Calculated properties

Q: What does r²SCAN+rVV10 shifted to the HSE06 gap give for C4H6O6Zn (P21/c)?
A: The index of refraction at 30° to the a-axis for a wavelength of 589 nm is 1.64, the RI at 589 nm (along b) is 1.81 and the index of refraction at 589 nm for light polarized 24° from the c-axis is 1.82.

Task: estimate the r²SCAN shifted to the HSE06 gap result for Li2AcPO (Cmcm).
Answer: n<sub>a</sub>(589 nm) 2.75, RI at 589 nm (along b) 2.99 and index of refraction along c at a wavelength of 589 nm 2.69

Task: estimate the r²SCAN shifted to the HSE06 gap result for orthorhombic GaOF (No. 70).
Answer: n<sub>a</sub>(589 nm) 1.77, RI at 589 nm (along b) 1.79 and index of refraction along c at a wavelength of 589 nm 1.79

Task: estimate the r²SCAN shifted to the HSE06 gap result for AgCuTiS3 (P21/m).
Answer: RI at 589 nm (along b) 3.76, index of refraction at 33° to the a-axis for a wavelength of 589 nm 3.73 and index of refraction at 589 nm for light polarized 50° from the c-axis 4.22

Task: estimate the r²SCAN shifted to the HSE06 gap result for tetragonal Cu<sub>2</sub>BeSnS<sub>4</sub> (No. 121).
Answer: n<sub>o</sub>(589 nm) 2.94 and index of refraction along c at a wavelength of 589 nm 3.04

Q: What does r²SCAN shifted to the HSE06 gap give for SrLa2ThN4 (Fmm2)?
A: The n<sub>a</sub>(589 nm) is 3.19, the RI at 589 nm (along b) is 3.14 and the index of refraction along c at a wavelength of 589 nm is 3.07.

Q: What does r²SCAN+rVV10 shifted to the HSE06 gap give for C6H6AgLiN4 (P21/c)?
A: The index of refraction at 589 nm for light polarized 35° from the c-axis is 1.63, the index of refraction at 32° to the a-axis for a wavelength of 589 nm is 1.67 and the RI at 589 nm (along b) is 1.71.

Q: What does r²SCAN shifted to the HSE06 gap give for orthorhombic Nd<sub>2</sub>TeO<sub>6</sub> (No. 19)?
A: The n<sub>a</sub>(589 nm) is 1.94, the RI at 589 nm (along b) is 1.92 and the index of refraction along c at a wavelength of 589 nm is 1.94.

Task: estimate the r²SCAN+rVV10 shifted to the HSE06 gap result for monoclinic Fr<sub>5</sub>BrF<sub>4</sub> (No. 12).
Answer: RI at 589 nm (along b) 1.65, refractive index n at 589 nm for polarisation normal to (100) 1.66 and index of refraction along c at a wavelength of 589 nm 1.67

Q: What does r²SCAN shifted to the HSE06 gap give for tetragonal Cs<sub>2</sub>Te<sub>4</sub>O<sub>9</sub> (No. 122)?
A: The n<sub>o</sub>(589 nm) is 2.02 and the index of refraction along c at a wavelength of 589 nm is 2.03.

Q: What does r²SCAN+rVV10 shifted to the HSE06 gap give for monoclinic Rb<sub>2</sub>CaThSe<sub>4</sub> (No. 10)?
A: The index of refraction at 589 nm for light polarized 34° from the c-axis is 2.25, the RI at 589 nm (along b) is 2.37 and the index of refraction at 17° to the a-axis for a wavelength of 589 nm is 2.38.

Task: estimate the r²SCAN+rVV10 shifted to the HSE06 gap result for monoclinic TlAgPu<sub>2</sub>Br<sub>8</sub> (No. 10).
Answer: index of refraction at 39° to the a-axis for a wavelength of 589 nm 1.90, RI at 589 nm (along b) 1.99 and index of refraction at 589 nm for light polarized 43° from the c-axis 2.02

Q: What does r²SCAN+rVV10 shifted to the HSE06 gap give for Rb3Sm2HoTe6 (C2/m)?
A: The index of refraction at 589 nm for light polarized perpendicular to the ab-plane is 2.58, the RI at 589 nm (along b) is 2.88 and the n<sub>a</sub>(589 nm) is 2.88.

Q: What does r²SCAN shifted to the HSE06 gap give for monoclinic SrPu<sub>4</sub>O<sub>12</sub> (No. 12)?
A: The index of refraction along c at a wavelength of 589 nm is 2.33, the RI at 589 nm (along b) is 2.83 and the refractive index n at 589 nm for polarisation normal to (100) is 3.22.

Task: estimate the r²SCAN shifted to the HSE06 gap result for trigonal Rb<sub>3</sub>HgNp<sub>2</sub>O<sub>9</sub> (No. 164).
Answer: n<sub>o</sub>(589 nm) 2.27 and index of refraction along c at a wavelength of 589 nm 2.28

Task: estimate the r²SCAN+rVV10 shifted to the HSE06 gap result for CuAlCl4 (Pna21).
Answer: n<sub>a</sub>(589 nm) 1.76, RI at 589 nm (along b) 1.75 and index of refraction along c at a wavelength of 589 nm 1.77

Task: estimate the r²SCAN+rVV10 shifted to the HSE06 gap result for triclinic C<sub>30</sub>H<sub>30</sub>CoF<sub>6</sub>N<sub>6</sub>O<sub>2</sub> (No. 2).
Answer: index of refraction at 589 nm for light polarized 47° from the c-axis 1.64, index of refraction at 47° to the b-axis for a wavelength of 589 nm 1.68 and index of refraction at 37° to the a-axis for a wavelength of 589 nm 1.84

Task: estimate the r²SCAN+rVV10 shifted to the HSE06 gap result for triclinic C<sub>12</sub>H<sub>14</sub>N<sub>4</sub> (No. 2).
Answer: index of refraction at 42° to the a-axis for a wavelength of 589 nm 1.60, index of refraction at 37° to the b-axis for a wavelength of 589 nm 1.97 and index of refraction at 49° to the a-axis for a wavelength of 589 nm 2.15

Task: estimate the r²SCAN+U shifted to the HSE06 gap result for monoclinic TlCrF<sub>4</sub> (No. 15).
Answer: index of refraction at 3° to the a-axis for a wavelength of 589 nm 1.77, refractive index at 589 nm nearly normal to the ab plane 1.78 and RI at 589 nm (along b) 1.79

Q: What does r²SCAN+rVV10 shifted to the HSE06 gap give for hexagonal La<sub>3</sub>AlVSe<sub>7</sub> (No. 173)?
A: The n<sub>o</sub>(589 nm) is 2.76 and the index of refraction along c at a wavelength of 589 nm is 2.77.

Task: estimate the r²SCAN shifted to the HSE06 gap result for YAl6Si18O2N30 (P1).
Answer: index of refraction along c at a wavelength of 589 nm 0.97, index of refraction at 8° to the b-axis for a wavelength of 589 nm 1.95 and refractive index n for 589 nm light polarised nearly normal to the b–c plane 2.01

Q: What does r²SCAN+rVV10 shifted to the HSE06 gap give for orthorhombic K<sub>2</sub>NaGaP<sub>2</sub> (No. 72)?
A: The n<sub>a</sub>(589 nm) is 2.81, the RI at 589 nm (along b) is 2.76 and the index of refraction along c at a wavelength of 589 nm is 2.93.

Task: estimate the r²SCAN+rVV10 shifted to the HSE06 gap result for triclinic C<sub>15</sub>H<sub>11</sub>BrO<sub>3</sub>S (No. 2).
Answer: index of refraction at 20° to the a-axis for a wavelength of 589 nm 1.74, index of refraction at 589 nm for light polarized 17° from the c-axis 1.94 and index of refraction at 34° to the b-axis for a wavelength of 589 nm 2.03

Q: What does r²SCAN+rVV10 shifted to the HSE06 gap give for orthorhombic Pd<sub>2</sub>S<sub>3</sub> (No. 59)?
A: The n<sub>a</sub>(589 nm) is 4.21, the RI at 589 nm (along b) is 5.17 and the index of refraction along c at a wavelength of 589 nm is 3.42.